First-principles data

crystal; functional; remark; log10 of the rate per molecule in s⁻¹ under 100 Pa of the co-reactant (200 °C); log10 of the rate per molecule in s⁻¹ under 100 Pa of the co-reactant (300 °C); log10 of the rate per molecule in s⁻¹ under 100 Pa of the co-reactant (400 °C)
gas-phase reaction Ta(NtBu)(NEtMe)3 + H2 → Ta(NtBu)H(NEtMe)2 + HNEtMe; transition-state theory on r2SCAN-D4//PBE0-D3(BJ); not checked against measurements; -6.9; -5.1; -3.8
gas-phase reaction ZnMe2 + HF → ZnMeF + CH4; transition-state theory on PBE0-D3(BJ); "not checked against measurements; the barrier from the reactants' complex may be much higher"; 0.4; 1.0; 1.5
gas-phase reaction SiH2(NMe2)2 + NH3 → SiH2(NH2)(NMe2) + HNMe2; transition-state theory on ωB97M-V//PBE0-D3(BJ); "not checked against measurements; the barrier from the reactants' complex may be much higher"; -10.3; -8.2; -6.7
gas-phase reaction ReO3Me + HF → ReO3F + CH4; transition-state theory on PBE0-D3(BJ); "not checked against measurements; the barrier from the reactants' complex may be much higher"; -11.6; -9.1; -7.3